First-principles data

SnGeSb4Te8 (C2/m)
functional: MACE-MPA-0 (machine-learned potential)
lowest Γ-point phonon frequency excluding acoustic modes (imaginary reported as negative): 19.48 cm-1

PbSi3C4 (P3m1)
functional: GFN1-xTB (tight binding)
lowest Γ-point phonon frequency excluding acoustic modes (imaginary reported as negative): 88.76 cm-1

CdZn3S3Se (Cm), +1.6% (001) biaxial strain, out-of-plane dimension fixed
functional: GGA-PBE
lowest Γ-point phonon frequency excluding acoustic modes (imaginary reported as negative): 54.59 cm-1
relative permittivity εr (electronic contribution, averaged over directions): 6.315
orientationally averaged refractive index in the long-wavelength limit: 2.513

Mg3ZnO4 (C2/m), +1% biaxial strain parallel to (001)
functional: GGA-PBE
lowest Γ-point phonon frequency excluding acoustic modes (imaginary reported as negative): 133.4 cm-1

FeAl (Pm-3m), +1% uniaxial strain along [001]
functional: MACE-MPA-0 (machine-learned potential)
lowest Γ-point phonon frequency excluding acoustic modes (imaginary reported as negative): 290.6 cm-1

TiWAl6 (P4/mmm), -1.6% biaxial strain parallel to (001)
functional: GGA-PBE
lowest Γ-point phonon frequency excluding acoustic modes (imaginary reported as negative): 131.7 cm-1

InAu2N (P4/mmm)
functional: GGA-PBEsol
lowest Γ-point phonon frequency excluding acoustic modes (imaginary reported as negative): -236.0 cm-1

SnGe3 (P-3m1), +1.5% biaxial strain in the (0001) plane
functional: GGA-PBE
lowest Γ-point phonon frequency excluding acoustic modes (imaginary reported as negative): 37.44 cm-1

Cs2Pt3S2Se2 (Fmm2), [100] axis strained uniaxially by -3%
functional: GGA-PBEsol
lowest Γ-point phonon frequency excluding acoustic modes (imaginary reported as negative): 42.22 cm-1

cubic K3Sb (Fm-3m), at 4 GPa
functional: GGA-PBE
lowest Γ-point phonon frequency excluding acoustic modes (imaginary reported as negative): 89.38 cm-1

InGa3As3Bi (Amm2)
functional: MACE-MPA-0 (machine-learned potential)
lowest Γ-point phonon frequency excluding acoustic modes (imaginary reported as negative): 40.17 cm-1

NbMo2 (P-3m1)
functional: r²SCAN
lowest Γ-point phonon frequency excluding acoustic modes (imaginary reported as negative): 203.7 cm-1